ZrV2Te6, P-on-Te substitution (P(Te)) (next to 2 V and 1 Zr) in a sheet, 1 out of 18 by r2SCAN => lattice constant a 3.772 Å, lattice constant b 19.46 Å, height between the outermost atoms 3.644 Å, mean distance from the doped site to its 3 nearest neighbours 2.396 Å, change in area per atom -1.213 %